Computed values

Compound	Space group	System	Theory	Result
CaH$_4$Li$_2$	I4$_1$/amd	-	r²SCAN	effective mass of electrons in the (001) plane 0.38 m_0; c-axis electron effective mass 1.1 m_0
Cl$_9$Cs$_3$Hg$_2$Mn	R$\bar{3}$m	-	r²SCAN+U+rVV10	DOS effective mass m$_d$* of the conduction band 0.48 m_0; effective conduction band density of states (300 K) 8.4e+18 cm⁻³; energy separation to the next conduction band of the same spin 1.16 eV; m$_h$ 2.5 m_0; density-of-states mass m$_d$* for holes 3.4 m_0; 300 K effective density of valence-band states N$_V$ 1.6e+20 cm⁻³
Hf2CSb	R-3m	-	r²SCAN	interband imaginary permittivity ε″ at 0.5 eV 42; interband imaginary permittivity ε″ at 0.75 eV 40; interband imaginary permittivity ε″ at 1 eV 36; interband imaginary permittivity ε″ at 1.25 eV 24; interband imaginary permittivity ε″ at 1.5 eV 14; interband imaginary permittivity ε″ at 2 eV 13
Ba2MnNbO6	I4/mmm	-	r²SCAN+U	average atomic basin volume of barium from Bader analysis 21.1 Å³; average atomic basin volume of manganese from Bader analysis 8.1 Å³; average atomic basin volume of niobium from Bader analysis 8.8 Å³; average atomic basin volume of oxygen from Bader analysis 12.6 Å³
Cu$_2$IrMg$_3$Y$_3$	P$\bar{6}$2m	-	r²SCAN	incompressibility 70 GPa
AlGa$_8$In$_2$	P4/mmm	-	r²SCAN	wavelength at the reflectance minimum 620 nm; reflectance at the dip minimum 82 %
C14 LuMg2	P63/mmc	-	r²SCAN	formation energy per atom -0.1 eV atom⁻¹
Bi$_6$In$_8$Sn	R$\bar{3}$	-	r²SCAN+rVV10	formation energy per atom 0.0 eV atom⁻¹
zinc-blende GaSb	F-43m	121Sb Mössbauer spectrum	r²SCAN+rVV10	isomeric shift of Sb referred to InSb 0.76 mm/s; eQV_zz(Sb) 0.00 mm/s
B$_2$Cl$_2$Er$_2$O$_5$	Pbam	-	r²SCAN	b-axis hole effective mass 9.0 m_0; c-axis hole mass m$_h$,c 26 m_0
C14H13N3O7	P-1	-	r²SCAN+rVV10	shortest H–N distance 1.03 angstrom; shortest H–O distance 1.03 angstrom; shortest C–H distance 1.08 angstrom; shortest C–O distance 1.22 angstrom; shortest O–N distance 1.23 angstrom; shortest C–C distance 1.37 angstrom
Cl$_6$MgMnSn	P$\bar{3}$1c	-	r²SCAN+U+rVV10	formation energy per atom -1.6 eV atom⁻¹